First-principles data

* SrZrPd2 in P4/mmm: r²SCAN formation enthalpy -0.61 eV atom⁻¹
* sodium lithium neptunium oxide Na₂Li₂NpO₄ in C2/m: r²SCAN formation enthalpy -2.40 eV atom⁻¹